According to r²SCAN+rVV10, the etch step (*N)2(*NH)SiH + H2O(g) → (*N)(*NH)SiH(OH) + *NH (H2O breaking the Si-N back bond (to *N)) on β-Si3N4(0001) with 6.0 Si-H and 6.0 NH per nm² (1.50 nm² cell) (remark: charges from the smooth valence density) has a net Bader charge on the atoms originating from the gas, with the products adsorbed of -0.40 e.
According to PBEsol on HSE06 geometries, the Ni_{Mg} defect in MgO (charge -1, spin 1/2, about D2h symmetry, nucleus: Ni with 6 O at 2.15 to 2.26 Å, part of the defect and with the most spin) (remark: transition-metal guests' couplings missed their lab check; not a gapped ground state in this method; much of the isotropic part may be the PAW potential's error; the orbital term is left out, and may be large) has an isotropic ⁶¹Ni hyperfine interaction of 64.4 MHz.